We ran revTPSS on WVSi [I4mm, No. 107] and found that its DOS within ~0.2 eV of EF is 0.802 states/eV per atom and its mean Fermi velocity ⟨vF⟩ is 3.710 10⁵ m/s.
When PtMg2 [Fm-3m, No. 225] is calculated with rSCAN, the DOS within ~0.2 eV of EF is 0.277 states/eV per atom and the mean Fermi velocity ⟨vF⟩ is 10.22 10⁵ m/s.
We ran DFT-LDA on beta-NiZn [Pm-3m, No. 221] (lattice fixed to that of NiMn) and found that its DOS within ~0.2 eV of EF is 0.564 states/eV per atom, its mean Fermi velocity ⟨vF⟩ is 4.729 10⁵ m/s and its highest spin magnetic moment among all atomic sites is 0.000 μ_B.
When WMoCSi [P3m1] (+2% biaxial strain in the (0001) plane) is calculated with r2SCAN meta-GGA, the DOS within ~0.2 eV of EF is 0.319 states/eV per atom, the mean Fermi velocity ⟨vF⟩ is 4.481 10⁵ m/s, the E_strain is 14.67 meV per atom and the mean in-plane stress (negative in compression) is 9.000 GPa.
When HfSeN2S [I-4m2] is calculated with r2SCAN meta-GGA, the DOS within ~0.2 eV of EF is 0.514 states/eV per atom.
When CaCu5-type lanthanum pentanickel [P6/mmm, No. 191] (-1.6% biaxial strain parallel to (0001)) is calculated with DFT (PBE), the DOS within ~0.2 eV of EF is 0.946 states/eV per atom, the spin polarisation in the vicinity of the Fermi level is -29.96 % and the highest spin magnetic moment among all atomic sites is 0.320 μ_B.
When Al2Au [I4/mcm] (+2.25% biaxial strain in the (110) plane, other dimensions held) is calculated with DFT (PBEsol), the DOS within ~0.2 eV of EF is 0.370 states/eV per atom, the E_strain is 12.55 meV per atom and the mean in-plane stress (negative in compression) is 4.715 GPa.
We ran DFT-LDA on titanium aluminide [R-3m, No. 166] and found that its DOS within ~0.2 eV of EF is 1.056 states/eV per atom.
We ran r2SCAN meta-GGA on TiMoN2 [P-3m1] (on the lattice of ZrMoN2) (remark: doubtful) and found that its DOS within ~0.2 eV of EF is 0.351 states/eV per atom.
We ran rSCAN on InB3Sb4 [Pmm2, No. 25] and found that its DOS within ~0.2 eV of EF is 0.156 states/eV per atom.
We ran DFT (PBEsol) on Mo6PtAl [Pm-3] (-2% uniaxial strain along [001]) (remark: doubtful) and found that its DOS within ~0.2 eV of EF is 0.605 states/eV per atom.
When RuCuHg2 [P4/mmm, No. 123] (lattice fixed to that of CoCuHg2) is calculated with DFT (PBE), the DOS within ~0.2 eV of EF is 0.736 states/eV per atom, the mean Fermi velocity ⟨vF⟩ is 3.910 10⁵ m/s, the spin polarisation in the vicinity of the Fermi level is -41.75 % and the highest spin magnetic moment among all atomic sites is 0.734 μ_B.
When LaVO3 [Pm-3m] is calculated with DFT (PBEsol) (remark: not the ground state), the DOS within ~0.2 eV of EF is 0.554 states/eV per atom.
When CaCuSnO4 [I4mm, No. 107] is calculated with DFT (PBEsol), the DOS within ~0.2 eV of EF is 0.106 states/eV per atom.
We ran r2SCAN meta-GGA on Hf4Mo2BN [P-3m1, No. 164] and found that its DOS within ~0.2 eV of EF is 0.897 states/eV per atom.
We ran vdW-DF-cx on MgIr2Si [Fm-3m, No. 225] (remark: doubtful: the average over energy may be far from the value at the Fermi level itself, and can even change the other way) and found that its DOS within ~0.2 eV of EF is 0.431 states/eV per atom and its mean Fermi velocity ⟨vF⟩ is 3.091 10⁵ m/s.
We ran DFT (PBE) on Hf2ZrNb2N5 [R-3m, No. 166] (+2% biaxial strain parallel to (0001)) and found that its DOS within ~0.2 eV of EF is 0.424 states/eV per atom and its mean in-plane stress (negative in compression) is 6.663 GPa.
We ran DFT (PBEsol) on Ta3W4Ag [Pm, No. 6] ([010] axis strained by +1%, remaining dimensions unchanged) and found that its DOS within ~0.2 eV of EF is 0.713 states/eV per atom.
When Ga3AlN2As2 [Cmm2, No. 35] (-1% biaxial strain parallel to (001)) is calculated with DFT (PBEsol), the DOS within ~0.2 eV of EF is 0.151 states/eV per atom, the E_strain is 1.334 meV per atom and the mean in-plane stress (negative in compression) is -1.320 GPa.
We ran RPBE on PVO3 [P4mm, No. 99] (pressurized to 5 GPa) and found that its DOS within ~0.2 eV of EF is 0.376 states/eV per atom, its spin polarisation in the vicinity of the Fermi level is 52.59 % and its highest spin magnetic moment among all atomic sites is 0.789 μ_B.
When Ta2Nb2CN3 [I4/mmm] (+3% biaxial strain in the (001) plane) is calculated with r2SCAN meta-GGA, the DOS within ~0.2 eV of EF is 0.475 states/eV per atom, the E_strain is 42.37 meV per atom and the mean in-plane stress (negative in compression) is 19.38 GPa.
When Ba3Al2Sn2 [Immm, No. 71] (+1.6% biaxial strain parallel to (001)) is calculated with DFT (PBEsol), the DOS within ~0.2 eV of EF is 0.381 states/eV per atom, the E_strain is 3.673 meV per atom and the mean in-plane stress (negative in compression) is 1.097 GPa.
We ran r2SCAN meta-GGA on WMoRuB2 [Cmmm, No. 65] and found that its DOS within ~0.2 eV of EF is 0.673 states/eV per atom.
When Pt2Ni2SiGe3 [Pm, No. 6] (under uniaxial strain of +2.4% in the [010] direction) is calculated with RPBE, the DOS within ~0.2 eV of EF is 0.329 states/eV per atom.
When CeTi2Ge2Sb [P4mm, No. 99] is calculated with DFT (PBE) (remark: doubtful), the DOS within ~0.2 eV of EF is 1.991 states/eV per atom.
When Ni2CoSn [Fm-3m] is calculated with PW91, the DOS within ~0.2 eV of EF is 1.434 states/eV per atom, the mean Fermi velocity ⟨vF⟩ is 2.005 10⁵ m/s, the spin polarisation in the vicinity of the Fermi level is -62.00 % and the highest spin magnetic moment among all atomic sites is 1.326 μ_B.
We ran DFT (PBEsol) on Pd2GeSi [Pmn2_1, No. 31] (-2% biaxial strain parallel to (010)) and found that its DOS within ~0.2 eV of EF is 0.230 states/eV per atom, its E_strain is 7.857 meV per atom and its mean in-plane stress (negative in compression) is -4.155 GPa.
We ran DFT (PBE) on Mn2SSe [P-6m2, No. 187] (pressurized to 5 GPa) (remark: doubtful) and found that its DOS within ~0.2 eV of EF is 0.267 states/eV per atom.
We ran PBE+D3(BJ) on Pb2CGe [P6_3mc, No. 186] and found that its DOS within ~0.2 eV of EF is 0.376 states/eV per atom.
We ran DFT-LDA on ZrMoMn2Ru4 [R-3m, No. 166] (+0.75% biaxial strain parallel to (0001)) and found that its DOS within ~0.2 eV of EF is 0.777 states/eV per atom, its spin polarisation in the vicinity of the Fermi level is 52.57 % and its highest spin magnetic moment among all atomic sites is 3.212 μ_B.
When L12 TiPt3 [Pm-3m] is calculated with DFT (PBEsol) (remark: doubtful), the DOS within ~0.2 eV of EF is 0.460 states/eV per atom and the mean Fermi velocity ⟨vF⟩ is 2.433 10⁵ m/s.
When ZrZn3 [Pm-3m, No. 221] (lattice fixed to that of ZrHg3) is calculated with DFT (PBEsol), the DOS within ~0.2 eV of EF is 0.833 states/eV per atom, the mean Fermi velocity ⟨vF⟩ is 3.741 10⁵ m/s, the Voigt–Reuss–Hill shear modulus is 20.87 GPa, the Young's modulus (Voigt–Reuss–Hill average) is 48.39 GPa, the elastic stiffness coefficient c11 is 39.50 GPa and the elastic stiffness coefficient c12 is 15.75 GPa.